Simulation summary

monoclinic HfO2, Au on the Hf site, charge -2, spin 1/2, about C1 symmetry, nucleus: O with 2 Hf at 1.98 to 2.10 Å and 1 Au at 2.06 Å, 2.06 Å from the atom with the most spin
functional: r2SCAN on HSE06 geometries
remark: in a test radical the isotropic part was over 25% off the all-electron value
¹⁷O isotropic hyperfine coupling constant: -62.3 MHz
anisotropic ¹⁷O hyperfine coupling constant b (A∥ = a + 2b): -15.6 MHz